Computed values

amorphous InGaZnO₄, Zn atom (bonded to 5 O at 1.97 to 2.20 Å) (the higher in coupling of 2 such), no defects, quench #7
functional: HSE06 on r2SCAN geometries
remark: such values missed their lab check; a learned potential made the glass
⁶⁷Zn quadrupolar coupling constant C_Q: 24.8 MHz